Calculated properties

Na2YBiTe4 (space group P2/m), -1% biaxial strain in the (100) plane
functional: PET-OMAD-S+D3(BJ) (machine-learned potential)
average volume per atom: 29.1 A^3/atom

BaAsO3 (space group R3m)
functional: MACE-MPA-0 (machine-learned potential)
average volume per atom: 18.6 A^3/atom